First-principles data

1. reaction Ir(cod)Cp(g) + 67/2 H2O2(g) → Ir(s) + 12 CO2(g) + CO(g) + 42 H2O(g), cod: 1,5-cyclooctadiene: rev-vdW-DF2 (remark: this method missed its lab check, putting depositions too far uphill) electronic energy of reaction -103.04 eV, reaction free energy ΔG(T = 200 °C, pi = 1 bar for each gas) -117.38 eV, reaction free energy ΔG(T = 300 °C, pi = 1 bar for each gas) -120.21 eV, reaction free energy ΔG(T = 400 °C, pi = 1 bar for each gas) -122.96 eV
2. reaction Ti(N(CH3)2)2Cl2(g) + 3 SiH3Cl(g) → TiSi2(s) + 2 CH3NCH2(g) + SiCl2(g) + 4 H2(g) + 3 HCl(g): RPBE//rev-vdW-DF2 (remark: this method missed its lab check, putting depositions too far uphill) electronic energy of reaction 6.00 eV, reaction free energy ΔG(T = 200 °C, pi = 1 bar for each gas) 1.92 eV, reaction free energy ΔG(T = 300 °C, pi = 1 bar for each gas) 1.19 eV, reaction free energy ΔG(T = 400 °C, pi = 1 bar for each gas) 0.45 eV